DFT results

Q: What does PET-OMat-S (machine-learned potential) give for Sn3Ge3S2Se2Te2 (Pmn21) (2 + 2 superlattice)?
A: The E_form is -0.24 eV/atom.

Q: What does r²SCAN give for BiSbTe2Se2 (Cm) (1 + 1 superlattice) (remark: doubtful)?
A: The hole effective mass m_h* harmonically averaged over directions is 0.275 m₀.

Task: estimate the AM05 result for MoWCo8Pt2 (P-4m2) (1 + 1 superlattice) (remark: doubtful: it includes the strain energy of another functional's geometry).
Answer: E_form -0.02 eV/atom

Task: estimate the MS0 result for Y2AlSn2 (Immm) (remark: doubtful: it includes the strain energy of another functional's geometry).
Answer: E_form -0.69 eV/atom

Task: estimate the r²SCAN result for CdSSe2 (C2/m).
Answer: density of states within about 0.4 eV of the Fermi energy 0.088 states/eV per atom

Q: What does r²SCAN give for RuPtCoNi2Al3 (R3m) (2 + 2 superlattice)?
A: The density of states within about 0.4 eV of the Fermi energy is 0.547 states/eV per atom, the spin polarization ratio near the Fermi energy is -30.78 % and the largest local magnetic moment (spin contribution) is 2.108 μB.

Task: estimate the SCAN result for Sr2H2O2ClBr (P3m1).
Answer: atomic volume 19.2 Å³/atom

Task: estimate the GGA-PBEsol result for Pt6AgAu (P4/mmm) (1 + 1 superlattice).
Answer: atomic volume 15.4 Å³/atom

Q: What does GGA-PBEsol give for LiCoIrSi (R-3m) (2 + 2 superlattice)?
A: The Debye temperature (elastic) is 504.8 K.

Task: estimate the OFR2 result for L12 PtNi3 (Pm-3m).
Answer: density of states within about 0.4 eV of the Fermi energy 1.380 states/eV per atom, spin polarization ratio near the Fermi energy -54.41 % and largest local magnetic moment (spin contribution) 0.735 μB

Q: What does MACE-MPA-0 (machine-learned potential) give for zinc-blende Si0.5Sn0.5?
A: The polycrystalline shear modulus in the Voigt-Reuss-Hill approximation is 26.16 GPa, the Young's modulus E in the Hill approximation is 69.75 GPa, the C11 is 96.03 GPa, the C12 is 56.60 GPa, the C44 is 31.61 GPa and the ν (Hill average) is 0.333.

Task: estimate the r²SCAN result for CdZr3 (I4/mmm).
Answer: density of states within about 0.4 eV of the Fermi energy 0.923 states/eV per atom

Task: estimate the optB86b-vdW result for Ta3Ga (Cmcm).
Answer: density of states within about 0.4 eV of the Fermi energy 0.580 states/eV per atom

Q: What does HSE give for MnFeCo2Si2 (P21/c) (2 + 2 superlattice) (remark: doubtful: the cell isn't fully relaxed)?
A: The density of states within about 0.4 eV of the Fermi energy is 0.190 states/eV per atom, the spin polarization ratio near the Fermi energy is 39.62 % and the largest local magnetic moment (spin contribution) is 3.783 μB.

Q: What does HSE give for Ba2CuAgSb2 (P-6m2) (1 + 1 superlattice)?
A: The hole effective mass m_h* harmonically averaged over directions is 0.119 m₀.

Task: estimate the r²SCAN result for TaRu2In (Fm-3m).
Answer: density of states within about 0.4 eV of the Fermi energy 0.239 states/eV per atom